When Zn₃Rh₄Nb₂ (No. 12) is calculated with r²SCAN, the abs. cross section per particle volume (small sphere in water, 400–700 nm) is 9.7 μm²/μm³ and the abs. cross section per particle volume (small sphere in water, 700–1350 nm) is 3.5 μm²/μm³.

When CaCuAl (Pbcm) is calculated with r²SCAN, the abs. cross section per particle volume (small sphere in water, 400–700 nm) is 24 μm²/μm³ and the abs. cross section per particle volume (small sphere in water, 700–1350 nm) is 5.1 μm²/μm³.

When CoY₂C (No. 71) is calculated with r2SCAN+rVV10, the abs. cross section per particle volume (small sphere in water, 400–700 nm) is 23 μm²/μm³ and the abs. cross section per particle volume (small sphere in water, 700–1350 nm) is 5.9 μm²/μm³.

We ran r²SCAN on Zn₄Au₂Cu₃ (No. 12) and found that its abs. cross section per particle volume (small sphere in water, 400–700 nm) is 22 μm²/μm³ and its abs. cross section per particle volume (small sphere in water, 700–1350 nm) is 1.2 μm²/μm³.

When Ga₃RhCa₃Ge₂ (No. 189) is calculated with r²SCAN, the abs. cross section per particle volume (small sphere in water, 400–700 nm) is 16 μm²/μm³ and the abs. cross section per particle volume (small sphere in water, 700–1350 nm) is 4.9 μm²/μm³.

When Al₄ZnHf (No. 65) is calculated with r²SCAN, the abs. cross section per particle volume (small sphere in water, 400–700 nm) is 7.7 μm²/μm³ and the abs. cross section per particle volume (small sphere in water, 700–1350 nm) is 3.1 μm²/μm³.

When Sn₄Cu₄Zr₃ (No. 121) is calculated with r²SCAN, the abs. cross section per particle volume (small sphere in water, 400–700 nm) is 13 μm²/μm³ and the abs. cross section per particle volume (small sphere in water, 700–1350 nm) is 3.1 μm²/μm³.

We ran r²SCAN on GaTi₄C₂P (No. 187) and found that its abs. cross section per particle volume (small sphere in water, 400–700 nm) is 13 μm²/μm³ and its abs. cross section per particle volume (small sphere in water, 700–1350 nm) is 5.8 μm²/μm³.

We ran r²SCAN on Zr2PdIn (P4/mmm) and found that its abs. cross section per particle volume (small sphere in water, 400–700 nm) is 17 μm²/μm³ and its abs. cross section per particle volume (small sphere in water, 700–1350 nm) is 6.5 μm²/μm³.

We ran r²SCAN on Pd2Ag2Bi (C2/m) and found that its abs. cross section per particle volume (small sphere in water, 400–700 nm) is 20 μm²/μm³ and its abs. cross section per particle volume (small sphere in water, 700–1350 nm) is 4.9 μm²/μm³.

We ran r2SCAN+rVV10 on La2PtP (R-3m) and found that its abs. cross section per particle volume (small sphere in water, 400–700 nm) is 8.1 μm²/μm³ and its abs. cross section per particle volume (small sphere in water, 700–1350 nm) is 8.9 μm²/μm³.

We ran r²SCAN on La₃OS₂ (No. 164) and found that its abs. cross section per particle volume (small sphere in water, 400–700 nm) is 46 μm²/μm³ and its abs. cross section per particle volume (small sphere in water, 700–1350 nm) is 8.0 μm²/μm³.

When Ga₂RhSc (No. 63) is calculated with r²SCAN, the abs. cross section per particle volume (small sphere in water, 400–700 nm) is 18 μm²/μm³ and the abs. cross section per particle volume (small sphere in water, 700–1350 nm) is 6.2 μm²/μm³.

When Ba2Au3Zn4Al (P-4m2) is calculated with r²SCAN, the abs. cross section per particle volume (small sphere in water, 400–700 nm) is 22 μm²/μm³ and the abs. cross section per particle volume (small sphere in water, 700–1350 nm) is 4.7 μm²/μm³.

When Sn₄Ni₂Mg (No. 166) is calculated with r²SCAN, the abs. cross section per particle volume (small sphere in water, 400–700 nm) is 14 μm²/μm³ and the abs. cross section per particle volume (small sphere in water, 700–1350 nm) is 5.7 μm²/μm³.

We ran r²SCAN on Zn₂Pd₄Zr₃ (No. 12) and found that its abs. cross section per particle volume (small sphere in water, 400–700 nm) is 18 μm²/μm³ and its abs. cross section per particle volume (small sphere in water, 700–1350 nm) is 5.9 μm²/μm³.

When Ru₂NiB₂ (No. 127) is calculated with r²SCAN, the abs. cross section per particle volume (small sphere in water, 400–700 nm) is 12 μm²/μm³ and the abs. cross section per particle volume (small sphere in water, 700–1350 nm) is 2.9 μm²/μm³.

We ran r²SCAN on InMg₁₁La (No. 12) and found that its abs. cross section per particle volume (small sphere in water, 400–700 nm) is 11 μm²/μm³ and its abs. cross section per particle volume (small sphere in water, 700–1350 nm) is 2.5 μm²/μm³.

When FeB₄ (No. 194) is calculated with r²SCAN, the abs. cross section per particle volume (small sphere in water, 400–700 nm) is 16 μm²/μm³ and the abs. cross section per particle volume (small sphere in water, 700–1350 nm) is 6.1 μm²/μm³.

When Pt₅HfSc₄ (No. 123) is calculated with r²SCAN, the abs. cross section per particle volume (small sphere in water, 400–700 nm) is 32 μm²/μm³ and the abs. cross section per particle volume (small sphere in water, 700–1350 nm) is 5.5 μm²/μm³.

When IrCsP (No. 129) is calculated with r2SCAN+rVV10, the abs. cross section per particle volume (small sphere in water, 400–700 nm) is 17 μm²/μm³ and the abs. cross section per particle volume (small sphere in water, 700–1350 nm) is 11 μm²/μm³.

We ran r²SCAN on SnIrNiMg (No. 216) and found that its abs. cross section per particle volume (small sphere in water, 400–700 nm) is 19 μm²/μm³ and its abs. cross section per particle volume (small sphere in water, 700–1350 nm) is 8.6 μm²/μm³.

When AlIr₃La₂Si₄ (No. 115) is calculated with r²SCAN, the abs. cross section per particle volume (small sphere in water, 400–700 nm) is 19 μm²/μm³ and the abs. cross section per particle volume (small sphere in water, 700–1350 nm) is 6.2 μm²/μm³.

We ran r²SCAN on PtMgSr₂O₆ (No. 225) and found that its abs. cross section per particle volume (small sphere in water, 400–700 nm) is 8.7 μm²/μm³ and its abs. cross section per particle volume (small sphere in water, 700–1350 nm) is 22 μm²/μm³.